Within HSE06, the F_O–Sr_Hf pair in m-hafnium(IV) oxide (charge 0, spin 1/2, on the O site with 3 Hf at a mean 2.08 Å, about C1 symmetry, nucleus: Hf with 7 O at 1.97 to 2.32 Å, 2.1 Å from the atom with the most spin) (remark: this charge is never the stable one; the isotropic part lacks core polarization) is found to have an isotropic ¹⁷⁷Hf hyperfine coupling a of -23.4 MHz and an axial ¹⁷⁷Hf hyperfine coupling b (A∥ = a + 2b) of -1.10 MHz.